Simulation summary

When a neutral Se vacancy (site 1 of 5) in monoclinic NbW3Se5Te3 (Cm) (24-atom cell, from the pure elements) is calculated with PET-MAD-S 1.6 (machine-learned potential) (remark: doubtful: it includes the strain energy of another functional's geometry), the defect formation enthalpy ΔHf is 3.8 eV.
We ran AM05 on substitutional Pb on the Na site (7-fold site) in orthorhombic Na2PdS2 (Cmc21) (1 in 12) (remark: doubtful: it includes the strain energy of another functional's geometry) and found that its substitutional energy is 1.8 eV.